TiNb5 (C2/m, monoclinic) / PBEsol (remark: without LO-TO splitting) / highest optical phonon frequency at Γ: 199 cm^-1
GdKTe2 (R-3m, rhombohedral), +0.8% uniaxial strain along [0001] / HSE06 (remark: without LO-TO splitting) / highest optical phonon frequency at Γ: 150 cm^-1
PtYAs (P-6m2, hexagonal) / MACE-MPA-0 (machine-learned potential) (remark: without LO-TO splitting) / highest optical phonon frequency at Γ: 199 cm^-1
Na2AsF5 (I4mm, tetragonal) / LDA (remark: without LO-TO splitting) / highest optical phonon frequency at Γ: 655 cm^-1
PdRb2F3Cl (Amm2, orthorhombic) / r²SCAN+D3(BJ)-ATM (remark: without LO-TO splitting) / highest optical phonon frequency at Γ: 510 cm^-1
K2NiF4-type ZrBa2O4, -3% biaxial strain in the (001) plane / SevenNet-l3i5+D3(BJ) (machine-learned potential) (remark: without LO-TO splitting) / highest optical phonon frequency at Γ: 615 cm^-1
AgFeS2 (silver iron disulfide) (I-4, tetragonal) / HISS (remark: without LO-TO splitting) / highest optical phonon frequency at Γ: 373 cm^-1
GeS2 (germanium(IV) sulfide) (Pnnm, orthorhombic) / r2SCAN (remark: without LO-TO splitting) / highest optical phonon frequency at Γ: 468 cm^-1
Mg2CaNP (P4/mmm, tetragonal) / PBEsol (remark: without LO-TO splitting) / highest optical phonon frequency at Γ: 554 cm^-1
Nb4Mo3Ru (Pmmm) / HSE06 (remark: without LO-TO splitting) / highest optical phonon frequency at Γ: 263 cm^-1
PoGa2S4 (I4/m, tetragonal) / PBEsol (remark: without LO-TO splitting) / highest optical phonon frequency at Γ: 393 cm^-1
ZrNb2CN2 (Imm2) / PBEsol (remark: without LO-TO splitting) / highest optical phonon frequency at Γ: 651 cm^-1